First-principles data

mBEEF gives MgAg2SiSe4 in I-42m a V/N of 25 Å³ per atom.

DFT-LDA predicts that TaRu5Si4 in P4/mmm has a V/N of 13 Å³ per atom.

DFT (PBEsol) gives tetragonal Al5CoIr4 in P4/mmm ((001) plane strained biaxially by +2.4%, remaining dimensions unchanged) a spectral reflectance at 589 nm of 49.62 %, a 589 nm refractive index of 2.688, an extinction coefficient at 589 nm of 2.782, a 193 nm refractive index of 2.698 and an extinction coefficient at 193 nm of 1.888.

PBEsol+DMFT gives monoclinic GaRuFe in P2_1/m a maximum dynamically screened moment of a d shell in the paramagnetic state of 1.744 μ_B, an instantaneous d-shell moment (maximum over sites) of 2.341 μ_B and a QP mass enhancement of 3.858.

rVV10 predicts that PbSnS2 in Amm2 (-1% biaxial strain in the (001) plane) has a V/N of 25 Å³ per atom.

DFT (PBEsol) gives orthorhombic Hg2Sn5Se3Te4 in Imm2 a V/N of 28 Å³ per atom.

DFT-LDA predicts that orthorhombic Ag3PO4 in Pnma (remark: doubtful: it includes the strain energy of another functional's geometry) has an E_form of -1.2 eV atom⁻¹. When Ag3PO4 (P-43n) is measured, the formation enthalpy is -1.2804 eV/atom.

DFT (PBEsol) gives NaBaCdAs in P4/nmm a calculated energy gap of 0.0 eV.

DFT (r2SCAN) gives monoclinic MnCdSe2 in Cm ((001) plane strained biaxially by +1.6%, remaining dimensions unchanged) a total magnetic moment per atom of 0.0 Bohr magnetons per atom.

v2-sregTM gives kotulskite (PdTe) (+0.75% [1-100]/[0001] shear strain) an electronic DOS in a window of about ±0.2 eV centered on the Fermi energy of 0.494 states/eV per atom and an average vF of 5.715 10⁵ m/s.

DFT (r2SCAN) gives orthorhombic Al2PtCo3Rh2 in Pmmm a theoretical density of 10.03 g/cm³, a ⟨dNN⟩ of 2.591 Å, a lattice parameter a of 3.658 Å, a b lattice parameter of 3.739 Å, a cell parameter along the c axis of 7.648 Å and a ⟨dNN⟩ (Rh site, 12-fold coordination) of 2.646 Å.

r²SCAN+rVV10+SOC predicts that triclinic C10H22MnN4O16P4 in P-1 (at 2.5 GPa) has a total magnetic moment per atom of 0.1 Bohr magnetons per atom.

AM05 gives monoclinic La2SiO5 in C2/c ((001) plane strained biaxially by +3%, remaining dimensions unchanged) (remark: doubtful) a directional harmonic mean hole mass ⟨1/mh*⟩⁻¹ of 3.382 m0.

SCAN gives monoclinic CuPtBa2 in P2_1/m an electronic DOS in a window of about ±0.2 eV centered on the Fermi energy of 0.582 states/eV per atom.

DFT (PBEsol) gives hexagonal SnGaFeZr6 in P-6 (-1% (0001) biaxial strain) a V/N of 20 Å³ per atom.

DFT (PBEsol) predicts that PbHg4Te5 in I-4m2 has a V/N of 37 Å³ per atom.

TPSS gives orthorhombic PbZrSr2O6 in Pmna a directional harmonic mean hole mass ⟨1/mh*⟩⁻¹ of 0.776 m0.

optB88-vdW gives orthorhombic TiSe5 in Cmcm (-1.2% (010) biaxial strain) a calculated energy gap of 0.0 eV.

DFT (PBEsol) predicts that monoclinic Ga3Al3Pd4 in P2/c (remark: doubtful) has an electronic DOS in a window of about ±0.4 eV centered on the Fermi energy of 0.265 states/eV per atom.

PBEsol+DMFT predicts that monoclinic TiRbSe2 in C2/c has a maximum dynamically screened moment of a d shell in the paramagnetic state of 0.716 μ_B, an instantaneous d-shell moment (maximum over sites) of 1.580 μ_B and a QP mass enhancement of 2.268.

PBEsol+SOC gives orthorhombic UBC in Cmcm an electronic DOS in a window of about ±0.2 eV centered on the Fermi energy of 1.362 states/eV per atom.

DFT (PBEsol) gives rhombohedral In4AuNi2 in R-3m a Debye temperature derived from elastic moduli of 218.8 K.

rev-vdW-DF2 predicts that trigonal GeSnC in P-3m1 has an E_form of 0.6 eV atom⁻¹.

DFT (PBEsol) predicts that tetragonal Al3Co4Ge in P4/mmm (at 10 GPa) has a V/N of 11 Å³ per atom.